{"formula": "KYTi2O6", "sg": "C2/c", "xc": "DFT-r2SCAN", "electron band mass [mₑ]": 5.90}
{"formula": "VTbO4", "sg": "I4_1/amd", "xc": "DFT-r2SCAN", "electron band mass [mₑ]": 1.20}
{"formula": "CuPtTeO6", "sg": "C2/c", "xc": "DFT-r2SCAN", "electron band mass [mₑ]": 3.80}
{"formula": "Cs6O2Te", "sg": "P31m", "xc": "r²SCAN+rVV10", "electron band mass [mₑ]": 0.37}
{"formula": "ordered Rb0.5Na0.5TaO3", "sg": "P4/mmm", "xc": "DFT-r2SCAN", "electron band mass [mₑ]": 0.46}
{"formula": "Pb3Cs4F10", "sg": "I4/mmm", "xc": "DFT-r2SCAN", "electron band mass [mₑ]": 0.64}
{"formula": "RhNiRbCl6", "sg": "P312", "xc": "r²SCAN+U+rVV10", "electron band mass [mₑ]": 10.00}
{"formula": "KGaGe2F8", "sg": "P-1", "xc": "r²SCAN+rVV10", "electron band mass [mₑ]": 0.80}
{"formula": "ordered CaTe0.5S0.5", "sg": "P6_3/mmc", "xc": "r²SCAN+rVV10", "electron band mass [mₑ]": 0.48}
{"formula": "In4K14O13", "sg": "P2_1/c", "xc": "DFT-r2SCAN", "electron band mass [mₑ]": 0.44}
{"formula": "BiKP4O12", "sg": "P2_1", "xc": "DFT-r2SCAN", "electron band mass [mₑ]": 2.50}
{"formula": "BaLi2AsP", "sg": "I4mm", "xc": "DFT-r2SCAN", "electron band mass [mₑ]": 0.45}
{"formula": "La2Sb2O7", "sg": "P1", "xc": "DFT-r2SCAN", "electron band mass [mₑ]": 0.71}
{"formula": "tetragonal YOF", "xc": "DFT-r2SCAN", "electron band mass [mₑ]": 0.94}
{"formula": "PaK3S8", "sg": "I-42m", "xc": "r²SCAN+rVV10", "electron band mass [mₑ]": 13.00}
{"formula": "Ca3SiAs4", "sg": "Pnma", "xc": "DFT-r2SCAN", "electron band mass [mₑ]": 1.50}